T′-La2CuO4 (No. 139) (+2% biaxial strain in the (001) plane, other dimensions held) was studied in DFT-PBEsol (remark: doubtful), where its phonon-limited electrical resistivity ρ_c at room temperature equals 43980 uOhm cm.